{"formula": "Pd4GaSn", "sg": "Pmn21", "xc": "r2SCAN", "theoretical band gap [eV]": 0.00}
{"formula": "monoclinic Cr2MnS4", "sg": "C2/m", "xc": "HSE06", "theoretical band gap [eV]": 1.87}